Task: estimate the r2SCAN result for Hf2TiN2(130) (Immm, No. 71).
Answer: work function 2.97 eV

Q: What does r2SCAN give for Nb2Mo(213) (I4/mmm, No. 139)?
A: The work function is 3.81 eV.

Task: estimate the r2SCAN result for ZrCuSiAs(111) (P4/nmm, No. 129).
Answer: work function 4.33 eV

Task: estimate the r2SCAN result for Y5ZrN6(30-1) (C2/m, No. 12).
Answer: work function 1.91 eV

Task: estimate the r2SCAN result for Pt2Mo-type VNi2(001) (Immm, No. 71) (without spin polarization).
Answer: work function 4.92 eV

Q: What does r2SCAN give for TiNb2C2(11-1) (C2/c, No. 15)?
A: The work function is 3.42 eV.

Task: estimate the r2SCAN result for Er2MgSi2(210) (P4/mbm, No. 127).
Answer: work function 4.08 eV

Task: estimate the r2SCAN result for RuSi2(110) (Cmce, No. 64).
Answer: work function 4.96 eV

Q: What does r2SCAN give for Cr3FeAs4(10-2) (P2/m, No. 10)?
A: The work function is 4.85 eV.

Q: What does r2SCAN give for Y4GaN3(21-30) (P63/mmc, No. 194)?
A: The work function is 2.40 eV.

Task: estimate the r2SCAN result for ZrCuGeAs(102) (P4/nmm, No. 129).
Answer: work function 4.13 eV

Task: estimate the r2SCAN result for La3Ga8(010) (Immm, No. 71).
Answer: work function 3.63 eV

Q: What does r2SCAN give for the (041) surface of Hf2ZnN (Cmcm)?
A: The work function is 4.03 eV.

Task: estimate the r2SCAN result for MnNi7As2(103) (I4/mmm, No. 139).
Answer: work function 4.46 eV

Q: What does r2SCAN give for ZrCuSiP(110) (P4/nmm, No. 129)?
A: The work function is 4.15 eV.

Q: What does r2SCAN give for the (201) surface of YNi4Si (Cmmm) (no spin)?
A: The work function is 4.21 eV.